DFT results

compound	symmetry	theory	net moment [μB per atom]
orthorhombic OsTeSe	Pmn21, orthorhombic	DFT-r2SCAN	0.0
tetragonal Cd2SiS4	I-42m, tetragonal	DFT-r2SCAN	0.0